Mg2Ni (space group Fm-3m, no. 225) was studied in EAM (force field) (remark: without LO-TO splitting), where its top zone-centre optical mode equals 242 cm⁻¹.